## TiGeSe₄ (No. 88)
TASK results
density of states N(E) averaged over approximately EF ± 0.4 eV: 0.244 states/eV per atom

## W₂SnS₄Se₂ (No. 1), As on the S site (AsS) (site 4 of 4), 1 in every 16 substituted
rev-vdW-DF2 results
remark: doubtful: it includes the strain energy of another functional's geometry
ΔE_sub: 1.5 eV

## ZrNb₂CN₂ (No. 164), Pb on the Zr site (PbZr), 1 in every 4 substituted
DFT-HSE06 results
density of states N(E) averaged over approximately EF ± 0.4 eV: 0.279 states/eV per atom

## BaTiP2O8 (P-3)
SevenNet-l3i5 (machine-learned potential) results
formation enthalpy: -2.7 eV atom⁻¹

## Zr2WGe2 (P4/mbm)
PET-OMAD-S (machine-learned potential) results
Hill-averaged shear modulus GH: 92.18 GPa
modulus of elasticity (Hill average): 232.1 GPa
elastic stiffness coefficient c11: 274.9 GPa
elastic stiffness coefficient c12: 142.4 GPa
elastic stiffness coefficient c13: 96.60 GPa
elastic stiffness coefficient c33: 236.1 GPa

## CoIn₂ (No. 140)
DFT-PBEsol results
elastic stiffness coefficient c33: 75.81 GPa
elastic stiffness coefficient c44: 44.11 GPa
Poisson's ratio from the Hill-averaged bulk and shear moduli: 0.158
longitudinal acoustic velocity (polycrystalline average): 3.631 km s⁻¹
aggregate shear-wave velocity VS: 2.314 km s⁻¹
Debye temperature from elastic constants: 287.6 K

## Sr4RuGaO8 (Cmmm)
SevenNet-l3i5 (machine-learned potential) results
remark: not the ground state
formation enthalpy: -2.2 eV atom⁻¹

## V7Ge (I4/mmm), neutral Ge-on-V antisite (site 2 of 3), 32-atom cell, Ge-rich
PET-OMAD-S (machine-learned potential) results
formation energy E_f: -1.3 eV

## PtAu5Cu6 (Immm), (001) surface, 11.8 Å film
EAM (force field) results
surface energy γ: 1.3 J/m^2

## LaPdGa₅ (No. 123), neutral vacant Ga site (VGa) (3-fold site), 28-atom simulation cell
DFT-PBEsol results
density of states N(E) averaged over approximately EF ± 0.4 eV: 0.391 states/eV per atom

## TiFe2Ga (Fm-3m), neutral Fe vacancy, 32-atom cell
DFT-PBEsol results
remark: doubtful
M_tot per cell: 6.393 Bohr magnetons

## D019 WIr₃, Nb on the W site (NbW), 1 in every 6 substituted
DFT-r2SCAN results
density of states N(E) averaged over approximately EF ± 0.4 eV: 0.497 states/eV per atom

## MgLa₂Cu₃Zn₄ (No. 115), neutral Cu-on-Mg antisite (CuMg), 40 atoms per supercell, pure elements as reference
r2SCAN+SOC results
remark: doubtful: it includes the strain energy of another functional's geometry
formation energy E_f: 0.2 eV

## Mg4YPt2 (P42/mnm), (001) surface, 11.1 Å film
DFT-HSE06 results
theoretical electronic band gap: 0.0 eV

## ordered V₂Ge₀.₅Si₀.₅N(112̄0) surface (No. 187), t_film = 7.3 Å
DFT (LDA) results
density of states N(E) averaged over approximately EF ± 0.2 eV: 0.866 states/eV per atom

## MgLa2Ge2 (P4/mbm), neutral Mg vacancy, 30-atom cell
DFT-PBEsol results
density of states N(E) averaged over approximately EF ± 0.4 eV: 0.513 states/eV per atom

## zinc-blende CdTe (F-43m), Sn substituting for Cd, 1 in 16
DFT-r2SCAN results
theoretical maximum gap around the Fermi energy: 0.728 eV
theoretical occupied-unoccupied gap: 0.728 eV
observed: undoped CdTe (zinc blende, F-43m): band gap 1.5 eV

## Ca2AgIn, (100) film, about 10 Å thick ({110} on the underlying cubic axes), with Sr for the outermost Ca
DFT-PBEsol results
workfunction: 2.9 eV

## Gd₆MoO₁₂ (No. 148), N on the O site (NO) (next to 4 Gd), x_N = 8.33%
revM06 results
remark: doubtful
theoretical maximum gap around the Fermi energy: 3.840 eV
theoretical occupied-unoccupied gap: 3.840 eV
M_tot per cell: 41 Bohr magnetons
largest on-site spin moment: 6.919 Bohr magnetons

## FeCo₄Pt, slab cut parallel to the (101̄0) plane, approximately 10 Å thick, with Mn on the outermost Co sites
DFT-PBEsol results
density of states N(E) averaged over approximately EF ± 0.2 eV: 0.944 states/eV per atom
electron spin polarization in an energy window around EF: -33.98 %
largest on-site spin moment: 3.498 Bohr magnetons

## HfTi3C2N2 (P4mm), (110) surface, 8.7 Å film
DFT-HSE06 results
remark: doubtful
workfunction: 3.2 eV

## NaNiAsO₄ (No. 148), Cl on the O site (ClO) (3-fold site), 1 in every 24 substituted
EV93 results
M_tot per cell: 11 Bohr magnetons
largest on-site spin moment: 1.627 Bohr magnetons

## ScZrPtPd (No. 216)
DFT-PBEsol results
formation enthalpy: -0.9 eV atom⁻¹

## B1 aluminium nitride, Ag on the Al site (AgAl), 1 in every 27 substituted
DFT-r2SCAN results
M_tot per cell: 2 Bohr magnetons
largest on-site spin moment: 0.662 Bohr magnetons